Compound & Symmetry & Theory & Result \\
\hline
Cs2CrRhS4 & C2/c & r2SCAN+rVV10 & electron density of states mass 9.7 m_e; effective density of conduction states at 300 K 7.5e+20 per cm³; distance to the next conduction band of its spin 0.01 eV; hole mass 4.0 m_e; hole density of states mass 4.3 m_e; effective density of valence states at 300 K 2.2e+20 per cm³ \\
Bi2MoO6 & Pbca & r2SCAN meta-GGA & electron density of states mass 0.99 m_e; effective density of conduction states at 300 K 2.5e+19 per cm³; distance to the next conduction band 0.00 eV; hole mass 2.7 m_e; hole density of states mass 8.7 m_e; effective density of valence states at 300 K 6.4e+20 per cm³ \\
Sr$_{4}$Cr$_{3}$O$_{9}$ & P1, triclinic & r2SCAN+U & electron density of states mass 16 m_e; effective density of conduction states at 300 K 1.5e+21 per cm³; distance to the next conduction band of its spin 0.05 eV; hole mass 23 m_e; hole density of states mass 7.5 m_e; effective density of valence states at 300 K 5.2e+20 per cm³ \\
CsRuV$_{2}$O$_{8}$ & C2/m, monoclinic & r2SCAN meta-GGA & electron density of states mass 4.5 m_e; effective density of conduction states at 300 K 2.4e+20 per cm³; distance to the next conduction band of its spin 0.23 eV; hole mass 6.2 m_e; hole density of states mass 8.4 m_e; effective density of valence states at 300 K 6.1e+20 per cm³ \\